rev-vdW-DF2 run on TaScSe₂Te₂ (space group P6̄m2) finished: calculated band gap = 0.00 eV
r²SCAN run on Sr3PCl3 (space group Pm-3m) finished: electron effective mass = 0.43 electron masses
LDA run on In₄PBi₃ (space group Amm2), under uniaxial strain of -0.5% in the [010] direction finished: calculated band gap = 0.00 eV
rev-vdW-DF2 run on HfWN2 (space group P-3m1) finished: volume = 10.8 Å³ per atom
SevenNet-0 (machine-learned potential) run on InCu₂ScO₄ (space group P312) finished: lowest optical phonon at the zone centre (negative if imaginary) = 33.71 cm⁻¹
PBE+D3 run on Sn₂Ag₃Cu₃ (space group Pm) finished: calculated band gap = 0.00 eV
HSE06@PBE run on Zn₆SeSTe₄ (space group P3) finished: calculated band gap = 1.59 eV
rVV10 run on SnCdCu₂O₄ (space group P4mm) finished: density of states within about 0.2 eV of the Fermi level = 0.303 states/eV per atom, spin polarisation near the Fermi level = -8.97 %
MACE-MPA-0 (machine-learned potential) run on RhFeCoSi (space group F-43m) finished: shear modulus (Hill average) = 62.68 GPa, Young's modulus (Hill average) = 172.4 GPa, elastic constant C11 = 268.0 GPa, elastic constant C12 = 211.1 GPa, elastic constant C44 = 105.6 GPa, Poisson's ratio (Hill average) = 0.375
PBE0 run on Hf₂PbBaO₆ (space group P4/mmm), at a pressure of 5 GPa finished: calculated band gap = 5.47 eV
PBE+D3(BJ) run on Mo2SSe3 (space group P-6m2), -0.75% biaxial strain in the (0001) plane finished: strain normal to the (0001) plane = 0.288 %
PET-MAD-S 1.6 (machine-learned potential) run on ordered W₀.₅Mo₀.₅ (space group Imma), Imma symmetry before relaxation finished: volume = 15.9 Å³ per atom